HSE06-D3(BJ)//r²SCAN+rVV10 run on a-SiO2 (4.1 OH/nm²), reaction O-H* + Ru(tmm)(CO)3 → O-Ru(CO)3(tmm·H)* (Ru(tmm)(CO)3 = tricarbonyl(trimethylenemethane)ruthenium) at a full inhibitor layer of butyltrihydroxysilane (bound by Si(nBu)(OH)3 + H* → SiC4H11O2* + H2O; 2.8 per nm²), less one molecule per cell,, 1.45 nm² of surface per supercell (remark: not checked against measurements; one patch of a glass that a learned potential made; the slab has a lower form) finished: energy of the transition state with respect to the separated reactants = 0.35 eV, activation barrier relative to the adsorbed state = 1.01 eV, shift of the transition-state energy by the inhibitor, inhibited less uninhibited surface, each at its best site = 0.23 eV, final-state energy with products adsorbed, relative to reactants at infinite separation = -0.49 eV